First-principles data

With HSE06, we obtain for a defect pair of antisite boron on the nitrogen sublattice and boron-site aluminum in h-BN (at the measured lattice, charge -1, spin 1/2, about Cs symmetry, nucleus: B with 3 N at 1.53 to 1.59 Å and 1 B at 1.82 Å, 1.82 Å from the atom with the most spin) (remark: in a test radical the isotropic part was over 25% off the all-electron value) an isotropic ¹¹B hyperfine coupling constant of -12.8 MHz and an axial part b of the boron-11 hyperfine tensor (where A∥ = a + 2b) of 2.16 MHz.